Simulation summary

compound & case & method & remark & ionisation energy minus that of the adsorbate-free film (taken from the bulk valence band edge, mean of both sides) [eV] \\
\hline
free-standing Hf0.5Zr0.5O2 slab (parent phase: tetragonal P42/nmc, orientation: (100), cation layers: 8) & 1 HF adsorbed on each side of the slab per 37 Å² cell, Hf and Zr on alternating planes, indexed to a 3.6 × 3.6 × 5.2 Å bulk cell & HSE06 on r²SCAN+rVV10 geometries & not checked against measurements; the bare film is only metastable; it may have no barrier to the lower form; sensitive to the arrangement of H; only metastable & 0.45 \\